{"compound": "Ni_Rh in the outermost atomic layer of Rh(111)", "method": "rev-vdW-DF2", "height of Ni above the clean surface's top atoms [Å]": -0.07, "displacement of Ni from the lattice site [Å]": 0.07, "distance from Ni to the nearest Rh [Å]": 2.59, "Bader charge of Ni [e]": 0.13, "largest displacement of a host atom [Å]": 0.01}
{"compound": "substitutional Ni at a lattice site 2.3 Å below the stepped Mo(321) surface", "method": "rev-vdW-DF2", "height of Ni above the clean surface's top atoms [Å]": -2.45, "displacement of Ni from the lattice site [Å]": 0.13, "distance from Ni to the nearest Mo [Å]": 2.63, "Bader charge of Ni [e]": -0.36, "largest displacement of a host atom [Å]": 0.15}